First-principles data

Crystal & Symmetry & Method & Remark & Result \\
\hline
AsCr$_2$ & P4/nmm & DFT-r2SCAN & doubtful & net moment 0.00 μB per atom \\
B$_2$CoFeNi$_2$ & Fmm2 & DFT-PBEsol & - & volume 8.5 Å³ per atom \\